We ran r2SCAN on amorphous Hf28.1Y3Ta2.3O66.6 (remark: a learned potential made the glass) and found that its DC dielectric constant is 18.8.
When amorphous GaGeTeSe (atomic ratio Ga:Ge:Te:Se = 17:10:43:30) is calculated with r²SCAN with HSE06's shift (remark: a learned potential made the glass), the refractive index at 1550 nm is 3.420.
When amorphous Al19.4Ge17.2O63.4 is calculated with r2SCAN (remark: a learned potential made the glass), the DC dielectric constant is 9.22.
We ran r²SCAN+rVV10 on amorphous SiB2.125 (density 2.172 g/cm³) (remark: a learned potential made the glass) and found that its Young's modulus E is 173 GPa, its ⟨CN⟩ is 5.14, its average bond distance is 1.953 Å, its formation energy per atom is 0.308 eV atom⁻¹ and its calculated pressure is -6.3 GPa.
When amorphous Si34.6Mg5.6B3O11.9N44.9 is calculated with r²SCAN+rVV10 (remark: a learned potential made the glass), the ρ is 2.882 g/cc, the Young's modulus E is 194 GPa, the mean cation coordination number is 4.04, the average bond distance is 1.771 Å and the formation energy per atom is -1.41 eV atom⁻¹.
When amorphous Ti49Zr42Nb9 oxide is calculated with r²SCAN+rVV10 (remark: a learned potential made the glass), the ρ is 4.777 g/cc, the Young's modulus E is 133 GPa, the mean cation coordination number is 6.12, the average bond distance is 2.036 Å and the formation energy per atom is -3.40 eV atom⁻¹.
We ran r²SCAN+rVV10 on amorphous Si66Ca34 oxynitride with 59% N (remark: a learned potential made the glass) and found that its ρ is 2.916 g/cc, its Young's modulus E is 124 GPa, its mean cation coordination number is 4.76, its average bond distance is 2.054 Å and its formation energy per atom is -2.01 eV atom⁻¹.
We ran r²SCAN+rVV10 on amorphous Ta23Ti3.8Zr2.7O70.5 (remark: a learned potential made the glass) and found that its ρ is 7.030 g/cc, its Young's modulus E is 92.8 GPa, its mean cation coordination number is 5.70, its average bond distance is 1.968 Å and its formation energy per atom is -3.10 eV atom⁻¹.
We ran r2SCAN on amorphous Hf12Te88 oxide (remark: a learned potential made the glass) and found that its DC dielectric constant is 21.4.
We ran r²SCAN+rVV10 on amorphous Ga26.4In13.6O60 (remark: a learned potential made the glass) and found that its ρ is 5.888 g/cc, its Young's modulus E is 121 GPa, its mean cation coordination number is 4.93, its average bond distance is 1.990 Å and its formation energy per atom is -1.94 eV atom⁻¹.
When amorphous In23.3Ga10Zn8.3O58.3 is calculated with r²SCAN+rVV10 (remark: a learned potential made the glass), the ρ is 6.253 g/cc, the Young's modulus E is 103 GPa, the mean cation coordination number is 5.07, the average bond distance is 2.069 Å and the formation energy per atom is -1.79 eV atom⁻¹.
When amorphous Zr14.6La10.3Si7.1Al3.6O64.3 is calculated with r2SCAN (remark: a learned potential made the glass), the DC dielectric constant is 16.9.
When amorphous Al61Si39 oxynitride with 5% N is calculated with r²SCAN+rVV10 (remark: a learned potential made the glass), the ρ is 2.811 g/cc, the Young's modulus E is 118 GPa, the mean cation coordination number is 4.25, the average bond distance is 1.745 Å and the formation energy per atom is -2.98 eV atom⁻¹.
When amorphous Hf24.7Si8.7O66.7 is calculated with r²SCAN+rVV10 (remark: a learned potential made the glass), the ρ is 7.425 g/cc, the Young's modulus E is 124 GPa, the mean cation coordination number is 5.72, the average bond distance is 2.012 Å and the formation energy per atom is -3.50 eV atom⁻¹.
When amorphous Al48Hf28Si24 oxide is calculated with r²SCAN+rVV10 (remark: a learned potential made the glass), the ρ is 4.808 g/cc, the Young's modulus E is 127 GPa, the mean cation coordination number is 4.87, the average bond distance is 1.874 Å and the formation energy per atom is -3.27 eV atom⁻¹.
We ran r2SCAN on amorphous Si21.2Mg13.9Y3.5O61.5 (remark: a learned potential made the glass) and found that its DC dielectric constant is 7.69.
We ran r2SCAN on amorphous GeAsSeS (atomic ratio Ge:As:Se:S = 29:8:28:35) (remark: a learned potential made the glass) and found that its DC dielectric constant is 8.88.
When amorphous SnGeSe (atomic ratio Sn:Ge:Se = 15:27:58) is calculated with r²SCAN with HSE06's shift (remark: a learned potential made the glass), the refractive index at 1550 nm is 3.028.
We ran r²SCAN+rVV10 on amorphous SiC3.947N0.316 (density 2.153 g/cm³) (remark: a learned potential made the glass) and found that its Young's modulus E is 183 GPa, its ⟨CN⟩ is 3.23, its average bond distance is 1.641 Å, its formation energy per atom is 0.431 eV atom⁻¹ and its calculated pressure is -3.8 GPa.
We ran r²SCAN with HSE06's shift on amorphous Ge34S43Se23 (remark: a learned potential made the glass) and found that its refractive index at 1550 nm is 2.197.
We ran r²SCAN with HSE06's shift on amorphous La32.6Hf4.3Zr1.9O61.2 (remark: a learned potential made the glass) and found that its theoretical Tauc gap is 5.09 eV and its refractive index at 633 nm is 2.096.
We ran r2SCAN on amorphous Zr20.7Ti12.7O66.7 (remark: a learned potential made the glass) and found that its DC dielectric constant is 25.1.
We ran HSE06 on amorphous Si20.8Y15.1O64.2 (remark: a learned potential made the glass) and found that its theoretical band gap Eg including band-tail states is 5.80 eV.
We ran r²SCAN with HSE06's shift on amorphous AsTe (atomic ratio As:Te = 13:87) (remark: a learned potential made the glass) and found that its refractive index at 1550 nm is 4.903.